MACE-MPA-0 (machine-learned potential) gives tetragonal HfAgSiAs (P4/nmm, No. 129) a volume of 17.6 Å³ per atom.

GGA-PBEsol predicts that tetragonal NbIrGe (P-42m, No. 111) has an elastic constant C33 of 268.9 GPa, an elastic constant C44 of 64.55 GPa, a Poisson's ratio (Hill average) of 0.345, a longitudinal speed of sound in a polycrystal of 5.026 km/s, a transverse speed of sound in a polycrystal of 2.447 km/s and an elastic Debye temperature of 312.3 K.

HSE03 predicts that trigonal Ca₂Al₂Te₅ (P-3m1, No. 164) (+1.6% (0001) biaxial strain, out-of-plane dimension fixed) has a computed smallest direct gap of 0.775 eV.

HSE06@PBE gives a 2D sheet of InGa₂TeSe₂ (+2% in-plane uniaxial strain perpendicular to the shortest lattice vector) (remark: doubtful) an ionization energy of 5.61 eV.

r2SCAN meta-GGA gives InGaPAs (Pmm2) (+1.6% biaxial strain in the (001) plane, other dimensions held) a hole mass (harmonic mean over directions) of 0.112 m_e, an energy relative to the unstrained cell of 5.611 meV/atom and a mean in-plane stress, positive in tension of 2.326 GPa.

revTPSS predicts that tetragonal BaTa₄O₆ (P4/mmm, No. 123) has a computed band gap of 0.00 eV.

GGA-PBEsol predicts that trigonal Fe₃Al₂Ge (P-3m1, No. 164) has an elastic constant C44 of 105.0 GPa, a Poisson's ratio (Hill average) of 0.257, a longitudinal speed of sound in a polycrystal of 7.118 km/s, a transverse speed of sound in a polycrystal of 4.071 km/s and an elastic Debye temperature of 598.7 K.

PET-OMat-S (machine-learned potential) predicts that monoclinic In₃Al₂N₃As₂ (Cm, No. 8) has a volume of 18.1 Å³ per atom.